Calculations on the product complex of the gas-phase ligand exchange Nb((CH3)3CN)(N(CH3)2)3 + Al(CH3)2Cl → Nb((CH3)3CN)(N(CH3)2)2Cl + Al(N(CH3)2)(CH3)2 (singlet) with ωB97M-V//ωB97X-D3(BJ) (remark: not checked against measurements) yield an enthalpy minus the summed enthalpies of the isolated reactants, all at 298 K of -202.8 kJ/mol.
Calculations on Mg on B's site next to Si on B's site in BN (space group F-43m) (in its lowest form at each charge) with DFT (r2SCAN) (remark: not checked against measurements) yield a ΔV_rel (q = +1, E_F = E_V) of 16.7 Å³, a V_rel (q = +1, E_F = CBM) of 17.3 Å³, a lowest (most negative or least positive) strain derivative of the formation energy among defect orientations, (001) biaxial tension, charge state +1, Fermi level at the valence band maximum of -649 meV/%, a max. slope of formation energy vs. (001) biaxial tensile strain across orientational variants of the defect, q = +1, E_F = VBM of -629 meV/%, a dE_f/dε for uniaxial stress ∥ [110] (ε > 0 in tension, q = +1, E_F = E_VBM, min. over orientations) of -343 meV/% and an upper limit over orientations of the formation energy vs. tensile strain slope, uniaxial stress along [110], charge +1, Fermi energy at the valence band edge of -289 meV/%.
With LC-ωPBE-D3(BJ)/SMD//B3LYP-D4, we obtain for neutral W–O bond hydrolysis in WO2(OH)–OWO2OH (WO3 cluster model) in water (6 further explicit waters, in pure water, hydrolysis) (remark: this method missed its lab check; the change with temperature is unreliable; the metal has fewer neighbors than in many solids, so may react far more easily than its film; the metal may hold too few waters; ωB97M-V's barriers on metals are below measured ones; forms with a further bridge, which can be much lower, were left out) a common logarithm of the transition-state theory (TST) rate per bond per second in pure water at 80 °C of 5.1 and a common logarithm of the transition-state theory (TST) rate per bond per second in pure water at 160 °C of 6.4.
Calculations on a gallium vacancy near the interface of Al2O3 with the (110) surface of In0.5Ga0.5As (1.0 Å into the In0.5Ga0.5As from interface 1, the upper (110) face of In0.5Ga0.5As against Al2O3, at a site bonded to 3 As + 1 O, Fermi level at the VBM of In0.5Ga0.5As, against α-Ga) with DFT (r2SCAN) (remark: one site in one model; includes a wider rearrangement of the stack; not converged with the cell's size; not checked against measurements) yield a formation energy of the -1 charge state of 1.96 eV.
Calculations on an O atom (bonded to 4 Zn; 3.04 Å from the defect) at an O vacancy (charge 0; the missing O was bonded to 2 Ga and 2 Zn; nearest metals Ga at 1.5 Å, Zn at 1.6 Å, Zn at 2.3 Å, Ga at 2.7 Å and Ga at 3.5 Å) in amorphous In-Ga-Zn oxide (In:Ga:Zn = 1:3:6) with DFT (r2SCAN) (remark: such values missed their lab check; a learned potential made the glass) yield a ¹⁷O QCC (C_Q) of 1.44 MHz and an asymmetry parameter of the nuclear quadrupole interaction of 0.54.
Calculations on Rh_i in amorphous LaAlO3 (charge 0, mean over cells) with HSE06 on r2SCAN geometries (remark: not checked against measurements; a learned potential made the glass) yield an overall barrier to travel 10 Å from the most stable position of 1.71 eV.
Calculations on the gas-phase reaction between AlF3 and GeH2 yielding the insertion product Al(GeH2F)F2 with PBE0-D3(BJ)//ωB97X-D3(BJ) (remark: a species has a lower isomer) yield a molar reaction enthalpy Δ_rH at T = 298 K of -80.0 kJ/mol.
With harmonic transition-state theory on r2SCAN+rVV10//rev-vdW-DF2, we obtain for the reaction Al(CH3CH(CH2)CH3)3* → Al(CH3CH(CH2)CH3)2* + CH3CH(CH2)CH3* on Al/Sc-terminated Al3Sc(111) precovered with 15.3 Al per nm² (2.03 nm² cell) (remark: the same calculation in rev-vdW-DF2 missed its lab check on clean surfaces' barriers; the surface itself rearranges; the layer rearranges into a higher form than its reference, and a lower one may exist; no saddle, as the path falls straight to the products; may be too fast, as any rise to the separated fragments isn't counted) a log₁₀ of the surface reaction probability per collision from the gas phase at 300 °C of 0.0.
With r2SCAN+rVV10//rev-vdW-DF2, we obtain for the bond-breaking step that turns adsorbed CH3C(CH)NH2 into adsorbed CH3C(C)NH2 plus hydrogen adatom on Co/Si-terminated CoSi2(110) (remark: not checked against measurements) a reaction energy at infinite separation of the adsorbed species of 0.67 eV.
With PBEsol on r2SCAN geometries, we obtain for Ge_i in amorphous Hf41Si11N48 (relaxed from the largest voids, mean over sites) (remark: the same calculation in r2SCAN missed its lab check; a learned potential made the glass; single hops understate the barrier to diffusion) a minimum single-hop barrier of 0.87 eV and an E_sol at the TS of the minimum-barrier hop (vs. bulk Ge) of 1.57 eV.
Calculations on an F atom (in F5W; bonded to W; F-W 1.87 Å) of the adsorbed product of the step O-H* + WF6 → O-WF5* + HF on GaAs(110), with one OH on each top Ga and one H on each top As (coverage 0.74 per nm²) with HSE06 ΔSCF on r2SCAN+rVV10 geometries (remark: its lab check passed, but had no case like this; the surface is metastable, as it has a lower form; the product may have lower forms; less sure, as electrons probably drifted into a level that the hole pulls down) yield a F 1s binding energy (referenced to the vacuum level of the adsorbate-free surface, calibrated to one measured line) of 689.80 eV.
Calculations on OH adsorbed on CsCl-type RuSi(110), Ru/Si termination, Si precoverage 12.3 nm⁻² (0.97 nm² cell) with rev-vdW-DF2 (remark: this method missed its lab check on clean surfaces) yield an E_f (vs. H2O(g), H2(g)) of -0.92 eV and an adsorption energy penalty vs. the clean surface (positive = weaker binding) of -0.51 eV.
With DFT (r2SCAN), we obtain for an O atom (neighbours Ga at 1.88 Å (which has 4 O), Zn at 1.97 Å (4 O), In at 2.22 Å (5 O), In at 2.33 Å (5 O); 2.85 Å from the defect) at interstitial H (charge -1; as H on metal; nearest metals In at 1.8 Å, Zn at 2.7 Å, In at 2.9 Å, In at 3.3 Å and Ga at 3.3 Å) in a-InGaZnO (In:Ga:Zn = 10:1:1) (remark: not checked against measurements; a learned potential made the glass; the structure isn't a minimum in HSE06; usually not the lowest form at this charge; without the cell's charged background, about 0.2 eV higher per unit of positive charge; with the core hole its sign may differ) an initial-state ΔBE(O 1s) vs. the O mean in the defect-free film of 0.45 eV and an initial-state O 1s core-level binding energy shift relative to the same atom in the defect-free structure of -0.54 eV.
Calculations on one Ar atom in amorphous MgSiO3 (at one cell's bottleneck, in a ring of 3 Mg, 3 Si and 6 O atoms, centred 1.05 Å from the nearest atom of the undisturbed glass, closest contact Ar to Mg 2.29 Å, at the transition state) with r2SCAN+rVV10 (remark: a learned potential made the glass; bonds of the glass change; a lower path may be missing) yield an Ar Bader charge of -0.03 e, a largest atomic displacement u_max (glass atoms only) of 1.73 Å, a glass strain energy of 2.45 eV and a residual strain energy after gas removal of 0.24 eV.
With DD-r2SCAN, we obtain for the (In_Sn + In_Sn) complex in cassiterite (tin(IV) oxide) (in its lowest form at each charge) (remark: not checked against measurements) a ΔV_rel (q = -1, E_F = E_V) of 9.7 Å³ and a V_rel (q = -1, E_F = CBM) of 1.1 Å³.
With RPBE-D3//r2SCAN+rVV10, we obtain for AlHMe2 adsorbed on Si(111), with one H on each top Si atom (coverage 0.87 per nm², intact) (remark: not checked against measurements; counts from the monomer, though the vapour can be largely dimers) a ΔE_ads (negative means binding) of -0.38 eV.
Calculations on one NO molecule in SiO2 (amorphous, ordinary density, from bond switching) (at one cell's lowest site, centred 3.1 Å from the nearest atom of the undisturbed glass, closest contact O to O 2.92 Å) with r2SCAN on r2SCAN+rVV10 geometries (remark: not checked against measurements; the glass is a bond-switching model; the search can miss sites where the gas takes an electron or reacts) yield an E_sol (vs. free gas, < 0 if bound) of -0.11 eV.
Calculations on the band of the C-H stretch of CH3 bonded to N (one mode per cell) at the reacting site after the step O-H* + Hf(NMe2)4 → O-Hf(NMe2)3* + HNMe2 on fully OH-covered Si-face 4H-SiC(0001) surface (one OH on each surface Si) (1.0 nm² cell) with r2SCAN+rVV10 (remark: an idealized termination; the product may have lower forms) yield a mean bond distance of the stretching bonds of 1.087 Å and a bond-parallel Cartesian force constant k_∥ between the two bonded atoms of 30.9 eV/Å².
Calculations on the band of the antisymmetric Hf-O stretch of O bonded to three Hf and Ru (one mode per cell) at the reacting site after the step O-H* + Ru(EtCp)(dmpd) → O-Ru(EtCp)* + Hdmpd (dmpd = 2,4-dimethylpentadienyl) on hydroxylated m-HfO2(-111) with 2.3 terminal and 2.3 bridging OH groups per nm² (1.3 nm² cell) with r2SCAN+rVV10 (remark: the product may have lower forms; less sure, as it couples to atoms that were held) yield a contribution of the assigned motion to the band of 63 %.
With ωB97X-D3(BJ), we obtain for the prereaction complex for gas-phase formation of Ga(CH3)(OH)2 and CH4 from Ga(CH3)2(OH) and H2O by protonolysis (singlet) a H-C internuclear distance for the bond formed in going from reactants to products of 3.11 Å and a Mayer bond order of the H–C bond formed in the reaction of 0.00.
With DFT (r2SCAN), we obtain for a Zn atom (bonded to 4 O; 3.77 Å from the defect) at interstitial H (charge -1; as H on metal; nearest metals In at 2.0 Å, In at 2.0 Å, Zn at 2.6 Å, Zn at 3.0 Å and Ga at 3.2 Å) in a-InGaZnO (In:Ga:Zn = 5:1:3) (remark: not checked against measurements; a learned potential made the glass; usually not the lowest form at this charge; without the cell's charged background, about 0.2 eV higher per unit of positive charge; with the core hole its sign may differ) an initial-state ΔBE(Zn 1s) vs. the Zn mean in the defect-free film of -0.08 eV and an initial-state Zn 1s core-level binding energy shift relative to the same atom in the defect-free structure of -0.01 eV.
With optB88-vdW on rev-vdW-DF2 geometries, we obtain for an ordered monolayer of the carboxylic acid C19H38O2 (R-COOH → RCOO* + H*, R = octadecyl, H* on a surface anion) on bare tetragonal SrTiO3(001), SrO-ended (remark: this kind of calculation missed its lab check) a molecular surface concentration (3.3 or 4.95, whichever has the lower energy per molecule) of 3.30 molecules/nm².
With r2SCAN molecular dynamics, we obtain for the recoil ejection of MoF from the surface of pristine Mo(100) after an uptake of 2.5 F atoms nm⁻² (kick along the outward normal to the group MoF as a whole with ligands that it shared with its neighbours, which has 9 Mo-Mo and 1 F-Mo bonds to the surface and whose Mo lies 1.67 Å below the highest atom, 0.79 nm² cell at 0 K, one trajectory after a recoil of 7.908 eV) a vertical displacement of MoF at 15.34 fs of 0.54 Å, a vertical displacement of MoF at 31.86 fs of 1.05 Å, a vertical displacement of MoF at 50.37 fs of 1.54 Å, a vertical displacement of MoF at 73.57 fs of 2.06 Å, a vertical displacement of MoF at 96.45 fs of 2.51 Å and a vertical displacement of MoF at 128.17 fs of 3.02 Å.
With RPBE//rev-vdW-DF2, we obtain for AlH3(N(CH3)3) adsorbed on Ir(111) precovered with 2.5 Me-amd per nm² (1.61 nm² cell, Me-amd: N,N'-dimethylacetamidinate) (remark: the same calculation in rev-vdW-DF2 missed its lab check on clean surfaces; it may split as it lands) a binding energy to the surface (negative if bound) of -1.55 eV.
With B3LYP-D4/C-PCM, we obtain for the aqueous oxidation of the Si-H bond of SiH(SiH3)2-H (a cluster model of silicon) by HO2⁻ (6 further explicit waters, etchant at 1 mol/L, multistep oxidation) (remark: this method missed its lab check) a free-energy increase ΔG at 25 °C between the two states identified by ωB97M-V as setting the barrier of 90.7 kJ/mol.
With r2SCAN ΔSCF, we obtain for an O atom (neighbours Zn at 1.94 Å (which has 4 O), Zn at 2.13 Å (4 O), In at 2.14 Å (6 O), In at 2.22 Å (3 O); 2.91 Å from the defect) at an O vacancy with one H 2.6 Å away (charge -1; as H on metal; the missing O was bonded to 2 In and 1 Zn; the metals nearest to the vacant site are In at 1.5 Å, In at 1.9 Å, Zn at 3.3 Å, Zn at 3.4 Å and Zn at 3.5 Å) in amorphous InGaZnO4 with a low mass density of 5.53 g cm⁻³ (remark: not checked against measurements; a learned potential made the glass; the structure isn't a minimum in HSE06; metals trap two of the electrons, and in HSE06 such forms are almost never as stable as charge +1; without the cell's charged background, about 0.2 eV higher per unit of positive charge) a XPS chemical shift ΔE_b of the O 1s level relative to its mean in the defect-free film of -0.05 eV.
Calculations on a SiH3Cl adsorbate on Si-terminated Mo3Si(110) bearing 8.9 Cl atoms nm⁻² (1.35 nm² cell) with rev-vdW-DF2 yield a Si-H bond length of the adsorbed species of 1.49 Å and a Si-Cl bond length of the adsorbed species of 2.07 Å.
Calculations on carbon on the silicon site near the interface of SiO2 with the polar faces of 4H-SiC (model 3) (1.6 Å into the 4H-SiC from interface 2, the C face, (000-1), of 4H-SiC against SiO2, at a site bonded to 4 C) with HISS (remark: one site in one model; the same calculation in HSE06 missed its lab check) yield an effective correlation energy U_eff at charge state +1 of -0.15 eV and an effective correlation energy U_eff at charge state 0 of 3.98 eV.
With harmonic transition-state theory on RPBE//rev-vdW-DF2, we obtain for SiHCl3* → SiCl3* + H* over Si-terminated NiSi2(111) in the presence of 5.2 CH2CHCH2 per nm² (1.15 nm² cell) (remark: the layer has a lower arrangement that the search missed; the surface itself rearranges; the search may have missed a lower arrangement of the layer; no saddle was found on the path; may be too fast, as any rise to the separated fragments isn't counted) a log₁₀ of the reaction probability per gas-surface collision at 300 °C, without blocking by the layer of -17.0.
With DFT-PBEsol, we obtain for P substituting for W at the coincidence interface of tetragonal WSi2(110) with N-terminated TiN(111) (one solute atom per 0.71 nm², matched at 4:9 surface cells, rotated by 0.2°, TiN strained by 1.2% and 0.4%) (remark: not checked against measurements; an idealized interface, with no sites tried inside the TiN; the solute relaxes over 1 Å off that site) a solute binding energy at the most stable site relative to a substitutional site in bulk WSi2, negative if bound of -3.86 eV.
With hybrid DFT (HSE06), we obtain for N on S's site next to W on Mo's site in 2H-MoS2 (space group P63/mmc) (2H polytype, at the measured lattice, charge 0, Cs symmetry) a d(N–W) at the defect of 1.982 Å.
With r2SCAN+rVV10, we obtain for the removal of one surface atom as LaF3(g) on fluorinated hexagonal La2O3(0001) model with F, restructured, at a HF coverage of 5.0 per nm² (1.20 nm² cell) (remark: not checked against measurements; a rebuilt layer, which a real surface needn't reach; an upper bound) a removal energy at the easiest site found, with any ligands taken from the surface of 5.43 eV.